Simulation summary

r2SCAN+U run on La5Cr5O14 [C2/c, monoclinic] finished: shear modulus = 86 GPa, Young's modulus = 221 GPa
DFT-r2SCAN run on CoNi [P-6m2, hexagonal] finished: shear modulus = 101 GPa, Young's modulus = 263 GPa; vs observed: CoNi (fcc, Fm-3m): shear modulus 69.6 GPa, Young's modulus 183.4 GPa (tensile test)
DFT-r2SCAN run on VO2 [P2_1/c, monoclinic] finished: shear modulus = 66 GPa, Young's modulus = 175 GPa
DFT-r2SCAN run on Sc2IrO6 [P-31m, trigonal] finished: shear modulus = 108 GPa, Young's modulus = 277 GPa